With DFT-PBEsol, we obtain for the band of the umbrella of CH3 bonded to N (4 modes per cell) at the reacting site after the step Hf-O-H* + SiH(NMe2)3 → Hf-O-SiH(NMe2)2* + HNMe2 (earlier: HfCl4 binds at O-H and loses Cl as HCl, then H2O replaces the grafted group's Cl with OH, releasing HCl (three times)) on Q³ α-cristobalite SiO₂(101) surface (4.9 SiOH nm⁻²) (supercell cross-section 1.6 nm²) (remark: not checked against measurements; the product may have lower forms) an out-of-plane IR intensity per cell of 3.8 km/mol.